DFT results

Rh2P (110) (Fm-3m) with a SrPd2 (110) (Fd-3m) overlayer by r²SCAN+rVV10 -> W_sep 2.84 J/m^2, shortest nearest-neighbour distance across the interface 2.16 Å, ΔΦ (SrPd2 relative to Rh2P) -1.04 eV
film of ScN (100) (Fm-3m) on Si (100) (Fd-3m), lattice match 3 by r²SCAN+rVV10 with HSE06 band edges -> valence band lineup (ScN measured from Si) -0.240 eV, conduction band lineup (ScN measured from Si) -0.432 eV